compound	space group	method	K_0 [GPa]	experimental value
hexagonal WO3	P6/mmm	PBE	177	WO3 (P21/c): bulk modulus = 27 GPa